Simulation summary

cubic diamond (carbon), Mg–N complex (Mg_{C}–N_{C}), charge +1, spin 1, about C3v symmetry, nucleus: C with 4 C at 1.49 to 1.56 Å, 1.49 Å from the atom with the most spin, mean of 6 alike
functional: DD-PBE0 on HSE06 geometries
isotropic ¹³C hyperfine coupling a: -6.28 MHz
axial ¹³C hyperfine coupling b (A∥ = a + 2b): 1.36 MHz
net spin on the atom (in its Voronoi cell): 0.012 electrons

zincblende carborundum, C–O complex (C_{Si}–O_{C}), 3C polytype, charge +1, spin 1/2, about C3v symmetry, nucleus: C with 1 C at 1.56 Å and 3 Si at 1.92 to 1.94 Å, 1.56 Å from the atom with the most spin, mean of 3 alike
functional: r²SCAN on HSE06 geometries
remark: in a test radical the isotropic part was over 25% off the all-electron value
isotropic ¹³C hyperfine coupling a: -13.2 MHz
axial ¹³C hyperfine coupling b (A∥ = a + 2b): 1.01 MHz